We ran PBE on ordered In<sub>0.5</sub>Ga<sub>0.5</sub>AlO<sub>3</sub> in R3, rhombohedral (-1.5% uniaxial deformation along [11-20]) and found that its avg. transverse strain ε<sub>T</sub> is 0.449 %.

When Co<sub>3</sub>NiSi<sub>8</sub> in R-3m, rhombohedral (-1% uniaxial deformation along [1-100]) is calculated with PBE, the avg. transverse strain ε<sub>T</sub> is 0.321 %.

When Ga5AlAs6 in P3m1 (+1.6% uniaxial strain along [1-100]) is calculated with PBE, the avg. transverse strain ε<sub>T</sub> is -0.355 %.

When A-type Sc<sub>2</sub>O<sub>3</sub> (+2.4% uniaxial deformation along [11-20]) is calculated with PBEsol, the avg. transverse strain ε<sub>T</sub> is -0.993 %.

When YAlO<sub>3</sub> in R-3c, rhombohedral (+1.5% uniaxial deformation along [0001]) is calculated with PBEsol, the avg. transverse strain ε<sub>T</sub> is -0.254 %.

When TaO<sub>2</sub>F in P4/mmm, tetragonal (-3.6% uniaxial deformation along [001]) is calculated with PBE, the avg. transverse strain ε<sub>T</sub> is 0.146 %.

When Lu<sub>8</sub>Te in P-62m, hexagonal (-2% uniaxial deformation along [11-20]) is calculated with r2SCAN, the avg. transverse strain ε<sub>T</sub> is 0.469 %.

When ordered Hf<sub>0.25</sub>Ti<sub>0.75</sub>N in R-3m, rhombohedral (-1% uniaxial deformation along [0001]) is calculated with r2SCAN, the avg. transverse strain ε<sub>T</sub> is 0.267 %.

We ran rVV10 on Mo<sub>3</sub>CrS<sub>4</sub>Se<sub>4</sub> in P3m1, trigonal (+1.6% uniaxial deformation along [11-20]) and found that its avg. transverse strain ε<sub>T</sub> is -0.352 %.

We ran PBE on Ru4GeSi3 in R3 (+1.5% uniaxial strain along [0001]) and found that its avg. transverse strain ε<sub>T</sub> is -0.344 %.

We ran PBEsol on InN (-0.5% uniaxial deformation along [0001]) and found that its avg. transverse strain ε<sub>T</sub> is 0.141 %.

We ran PBE on Co<sub>2</sub>Ag<sub>2</sub>AlAs in P3m1, trigonal (+1.5% uniaxial deformation along [0001]) and found that its avg. transverse strain ε<sub>T</sub> is -0.385 %.

When Ga<sub>4</sub>N<sub>3</sub>As in P3m1, trigonal (+1.5% uniaxial deformation along [1-100]) is calculated with LDA, the avg. transverse strain ε<sub>T</sub> is -0.403 %.

We ran PBEsol on ordered Hf<sub>0.25</sub>Zr<sub>0.5</sub>Ti<sub>0.25</sub>O<sub>2</sub> in P-42m, tetragonal (-1.5% uniaxial deformation along [001]) and found that its avg. transverse strain ε<sub>T</sub> is 0.433 %.

When Hf<sub>3</sub>ZrCN<sub>3</sub> in R3m, rhombohedral (-0.5% uniaxial deformation along [0001]) is calculated with PBE, the avg. transverse strain ε<sub>T</sub> is 0.131 %.

When Y<sub>2</sub>Ni<sub>3</sub>PCl in R3m, rhombohedral (+1% uniaxial deformation along [0001]) is calculated with PBE, the avg. transverse strain ε<sub>T</sub> is -0.374 %.